First-principles data

[revPBE] Ta2NbW3C5 (P1, #1) (remark: doubtful: it includes the strain energy of another functional's geometry): excess enthalpy over a mechanical mixture of Cm Nb3W3C5 and Cm Ta3W3C5 = -2.499 meV atom⁻¹